Computed values

crystal	space group	case	theory	remark	result
Mg2ZnO3	P-3m1	+1% biaxial strain in the (0001) plane	BLYP	doubtful	hole effective mass (harmonic mean over directions) 1.849 m₀
InGa2Al3P6	P31m	-	HSE06@PBE	-	calculated E_gap 2.27 eV
ZrGeO4 (zirconium germanate)	P-4m2	pressurized to 12 GPa	GW (G0W0@PBE)	-	calculated E_gap 2.59 eV
YNbMo2	P2/m	-	PBEsol	-	volume per atom 18.4 A^3/atom
ordered PdGe0.4Si0.6	C2/m	-	PBEsol	-	unit-cell parameter a 12.85 Å; b 3.876 Å; c 6.737 Å; calculated density 8.197 g/cm³; avg. NN distance r_NN 2.433 Å; angle β between the conventional lattice vectors a and c 113.1 deg
Pb3ZrTi2O9	Pmm2	(100) biaxial strain, ε = -1.5%	PET-OMat-S+D3(BJ) (machine-learned potential)	-	volume per atom 13.3 A^3/atom
In6WO12	R-3	-	GLLB-SC	-	calculated smallest valence-to-conduction band gap at the same k-point 4.129 eV
2H-silicon carbide	-	-	PW91	doubtful: it includes the strain energy of another functional's geometry	relative energy E_rel (reference: R3m structure) 3.60 meV per atom
GaAlNAs	Pmc21	lattice fixed to that of GaAlNP	PBEsol	-	calculated E_gap 0.00 eV
hcp Co	P63/mmc	-	SevenNet-l3i5 (machine-learned potential)	-	lowest zone-center optical phonon frequency (negative if imaginary) 128.2 cm-1
Li12Au4SO11	Amm2	under uniaxial strain of -0.75% in the [010] direction	PBE0@PBE	-	calculated smallest valence-to-conduction band gap at the same k-point 3.776 eV
CaNi2Zn3	P6/mmm	-	PBE	-	volume per atom 15.9 A^3/atom